Computed values

an extra Ta atom in amorphous NbN (relaxed from the largest voids, mean over sites) was studied in RPBE on r²SCAN geometries (remark: the same calculation in r2SCAN missed its lab check; a learned potential made the glass; other atoms move most in some hops; the glass settled further at some sites; some hops don't start from their lowest state; single hops understate the barrier to diffusion), where its lowest single-hop migration barrier equals 1.92 eV and its E_sol at the saddle point of the easiest hop, referenced to bulk Ta equals 2.18 eV.
Within r2SCAN, an extra Sb atom in amorphous Ta75Si25 (relaxed from the largest voids, mean over sites) (remark: this method missed its lab check; a learned potential made the glass; other atoms move most in some hops; single hops understate the barrier to diffusion) is found to have a lowest single-hop migration barrier of 1.47 eV and an E_sol at the saddle point of the easiest hop, referenced to bulk Sb of 3.53 eV.
Within r2SCAN, an excess V atom in non-crystalline Zr₄₁Si₁₁N₄₈ (relaxed from the largest voids, mean over sites) (remark: this method missed its lab check; a learned potential made the glass; single hops understate the barrier to diffusion) is found to have a lowest single-hop migration barrier of 1.16 eV and an E_sol at the saddle point of the easiest hop, referenced to bulk V of 1.34 eV.
Within PBEsol on r²SCAN geometries, interstitially incorporated Zn in amorphous Zr₄₁Si₁₁N₄₈ (relaxed from the largest voids, mean over sites) (remark: the same calculation in r2SCAN missed its lab check; a learned potential made the glass; the glass settled further at some sites; single hops understate the barrier to diffusion) is found to have a lowest single-hop migration barrier of 0.87 eV and an E_sol at the saddle point of the easiest hop, referenced to bulk Zn of 1.29 eV.
Within RPBE on r²SCAN geometries, interstitially incorporated Pt in amorphous W₃₉Si₂₃N₃₈ (relaxed from the largest voids, mean over sites) (remark: the same calculation in r2SCAN missed its lab check; a learned potential made the glass; single hops understate the barrier to diffusion) is found to have a lowest single-hop migration barrier of 1.44 eV and an E_sol at the saddle point of the easiest hop, referenced to bulk Pt of 1.64 eV.
an excess V atom in non-crystalline W₃₆Si₁₄N₅₀ (relaxed from the largest voids, mean over sites) was studied in PBEsol on r²SCAN geometries (remark: the same calculation in r2SCAN missed its lab check; a learned potential made the glass; the glass settled further at some sites; single hops understate the barrier to diffusion), where its lowest single-hop migration barrier equals 1.35 eV and its E_sol at the saddle point of the easiest hop, referenced to bulk V equals 0.54 eV.
an extra Hf atom in amorphous Ni50Ta50 (relaxed from the largest voids, mean over sites) was studied in PBEsol on r²SCAN geometries (remark: the same calculation in r2SCAN missed its lab check; a learned potential made the glass; other atoms move most in some hops; single hops understate the barrier to diffusion), where its lowest single-hop migration barrier equals 1.76 eV.
Within RPBE on r²SCAN geometries, an extra Bi atom in amorphous W36Si14N50 (relaxed from the largest voids, mean over sites) (remark: the same calculation in r2SCAN missed its lab check; a learned potential made the glass; a lower path may be missing; the glass settled further at some sites; single hops understate the barrier to diffusion) is found to have a lowest single-hop migration barrier of 2.06 eV.
an extra Y atom in amorphous Hf41Si11N48 (relaxed from the largest voids, mean over sites) was studied in RPBE on r²SCAN geometries (remark: the same calculation in r2SCAN missed its lab check; a learned potential made the glass; some hops end in hardly any well; single hops understate the barrier to diffusion), where its lowest single-hop migration barrier equals 1.30 eV and its E_sol at the saddle point of the easiest hop, referenced to bulk Y equals 1.35 eV.
interstitially incorporated Pt in amorphous Ni₅₀Ta₅₀ (relaxed from the largest voids, mean over sites) was studied in RPBE on r²SCAN geometries (remark: the same calculation in r2SCAN missed its lab check; a learned potential made the glass; single hops understate the barrier to diffusion), where its lowest single-hop migration barrier equals 1.55 eV.
Within r2SCAN, interstitially incorporated Pt in amorphous Ti₃₅Al₁₅N₅₀ (relaxed from the largest voids, mean over sites) (remark: this method missed its lab check; a learned potential made the glass; other atoms move most in some hops; the glass settled further at some sites; single hops understate the barrier to diffusion) is found to have a lowest single-hop migration barrier of 1.48 eV and an E_sol at the saddle point of the easiest hop, referenced to bulk Pt of 1.54 eV.
Within r2SCAN, interstitially incorporated Ga in amorphous TiB₂ (relaxed from the largest voids, mean over sites) (remark: this method missed its lab check; a learned potential made the glass; other atoms move most in some hops; the glass settled further at some sites; single hops understate the barrier to diffusion) is found to have a lowest single-hop migration barrier of 1.55 eV.
an extra Bi atom in amorphous Ir45Ta55 (relaxed from the largest voids, mean over sites) was studied in PBEsol on r²SCAN geometries (remark: the same calculation in r2SCAN missed its lab check; a learned potential made the glass; single hops understate the barrier to diffusion), where its lowest single-hop migration barrier equals 1.62 eV.
Within r2SCAN, interstitially incorporated Be in amorphous W₃₆Si₁₄N₅₀ (relaxed from the largest voids, mean over sites) (remark: this method missed its lab check; a learned potential made the glass; single hops understate the barrier to diffusion) is found to have a lowest single-hop migration barrier of 0.77 eV and an E_sol at the saddle point of the easiest hop, referenced to bulk Be of -0.13 eV.
Within RPBE on r²SCAN geometries, interstitially incorporated In in amorphous TiSi (relaxed from the largest voids, mean over sites) (remark: the same calculation in r2SCAN missed its lab check; a learned potential made the glass; other atoms move most in some hops; some hops end in hardly any well; single hops understate the barrier to diffusion) is found to have a lowest single-hop migration barrier of 1.61 eV and an E_sol at the saddle point of the easiest hop, referenced to bulk In of 3.15 eV.
Within PBEsol on r²SCAN geometries, interstitially incorporated Zr in amorphous W₅₀Si₂₀N₃₀ (relaxed from the largest voids, mean over sites) (remark: the same calculation in r2SCAN missed its lab check; a learned potential made the glass; single hops understate the barrier to diffusion) is found to have a lowest single-hop migration barrier of 2.36 eV and an E_sol at the saddle point of the easiest hop, referenced to bulk Zr of 0.87 eV.
interstitially incorporated Hf in amorphous W₂C (relaxed from the largest voids, mean over sites) was studied in PBEsol on r²SCAN geometries (remark: the same calculation in r2SCAN missed its lab check; a learned potential made the glass; the glass settled further at some sites; other atoms move most in some hops; single hops understate the barrier to diffusion), where its lowest single-hop migration barrier equals 3.52 eV.
interstitially incorporated In in amorphous W₂C (relaxed from the largest voids, mean over sites) was studied in r2SCAN (remark: this method missed its lab check; a learned potential made the glass; single hops understate the barrier to diffusion), where its lowest single-hop migration barrier equals 2.68 eV.
Within PBEsol on r²SCAN geometries, interstitially incorporated Be in amorphous Ru₇₂B₂₈ (relaxed from the largest voids, mean over sites) (remark: the same calculation in r2SCAN missed its lab check; a learned potential made the glass; single hops understate the barrier to diffusion) is found to have a lowest single-hop migration barrier of 1.35 eV.
interstitially incorporated K in amorphous Ta₇₅Si₂₅ (relaxed from the largest voids, mean over sites) was studied in RPBE on r²SCAN geometries (remark: the same calculation in r2SCAN missed its lab check; a learned potential made the glass; single hops understate the barrier to diffusion), where its lowest single-hop migration barrier equals 1.64 eV and its E_sol at the saddle point of the easiest hop, referenced to bulk K equals 8.02 eV.
interstitially incorporated Zn in amorphous Ni₅₅W₄₅ (relaxed from the largest voids, mean over sites) was studied in RPBE on r²SCAN geometries (remark: the same calculation in r2SCAN missed its lab check; a learned potential made the glass; other atoms move most in some hops; single hops understate the barrier to diffusion), where its lowest single-hop migration barrier equals 1.88 eV.
Within RPBE on r²SCAN geometries, an extra Sb atom in amorphous Ni55W45 (relaxed from the largest voids, mean over sites) (remark: the same calculation in r2SCAN missed its lab check; a learned potential made the glass; single hops understate the barrier to diffusion) is found to have a lowest single-hop migration barrier of 1.67 eV.
Within RPBE on r²SCAN geometries, interstitially incorporated Ge in amorphous W₂C (relaxed from the largest voids, mean over sites) (remark: the same calculation in r2SCAN missed its lab check; a learned potential made the glass; single hops understate the barrier to diffusion) is found to have a lowest single-hop migration barrier of 2.19 eV.
Within RPBE on r²SCAN geometries, interstitially incorporated Y in amorphous Zr₄₁Si₁₁N₄₈ (relaxed from the largest voids, mean over sites) (remark: the same calculation in r2SCAN missed its lab check; a learned potential made the glass; other atoms move most in some hops; single hops understate the barrier to diffusion) is found to have a lowest single-hop migration barrier of 1.63 eV.
Within r2SCAN, interstitially incorporated Pd in amorphous Ni₅₀Ta₅₀ (relaxed from the largest voids, mean over sites) (remark: this method missed its lab check; a learned potential made the glass; single hops understate the barrier to diffusion) is found to have a lowest single-hop migration barrier of 1.79 eV.
an extra Hf atom in amorphous Ta4N (relaxed from the largest voids, mean over sites) was studied in r2SCAN (remark: this method missed its lab check; a learned potential made the glass; single hops understate the barrier to diffusion), where its lowest single-hop migration barrier equals 2.64 eV and its E_sol at the saddle point of the easiest hop, referenced to bulk Hf equals 2.67 eV.
interstitially incorporated Pt in amorphous Ru₅₀Ta₅₀ (relaxed from the largest voids, mean over sites) was studied in r2SCAN (remark: this method missed its lab check; a learned potential made the glass; single hops understate the barrier to diffusion), where its lowest single-hop migration barrier equals 1.43 eV.
interstitially incorporated Bi in amorphous Ta₇₅Si₂₅ (relaxed from the largest voids, mean over sites) was studied in RPBE on r²SCAN geometries (remark: the same calculation in r2SCAN missed its lab check; a learned potential made the glass; some hops end in hardly any well; single hops understate the barrier to diffusion), where its lowest single-hop migration barrier equals 2.00 eV and its E_sol at the saddle point of the easiest hop, referenced to bulk Bi equals 4.92 eV.
Within RPBE on r²SCAN geometries, interstitially incorporated W in amorphous W₆₄B₂₀N₁₆ (relaxed from the largest voids, mean over sites) (remark: the same calculation in r2SCAN missed its lab check; a learned potential made the glass; other atoms move most in some hops; single hops understate the barrier to diffusion) is found to have a lowest single-hop migration barrier of 2.26 eV and an E_sol at the saddle point of the easiest hop, referenced to bulk W of 2.97 eV.
Within RPBE on r²SCAN geometries, interstitially incorporated Na in amorphous Ti₃₅Al₁₅N₅₀ (relaxed from the largest voids, mean over sites) (remark: the same calculation in r2SCAN missed its lab check; a learned potential made the glass; the glass settled further at some sites; single hops understate the barrier to diffusion) is found to have a lowest single-hop migration barrier of 1.81 eV and an E_sol at the saddle point of the easiest hop, referenced to bulk Na of 2.52 eV.
interstitially incorporated Ge in amorphous Ru₅₀Zr₅₀ (relaxed from the largest voids, mean over sites) was studied in PBEsol on r²SCAN geometries (remark: the same calculation in r2SCAN missed its lab check; a learned potential made the glass; single hops understate the barrier to diffusion), where its lowest single-hop migration barrier equals 1.17 eV.